## Be2PN3 (Cmc21)
derived from r2SCAN, and from the RPA on the lowest face (on RPBE's orbitals, with r2SCAN's relaxation) results
Griffith fracture toughness K_Ic from the RPA surface energy: 1.266 MPa √m